DFT results

Formula; Method; Remark; Reaction energy E_rxn, non-interacting separate adsorbates [eV]
the reaction CH2C(C)CH2* → CH2C(C)CH* + H* on Ru(10-15); optB88-vdW//rev-vdW-DF2; not checked against measurements; 0.63
H-transfer step from adsorbed N2H4 to the Mo(110) surface, N2H4* → NH2NH* + H*; r²SCAN+rVV10//rev-vdW-DF2; not checked against measurements; -1.34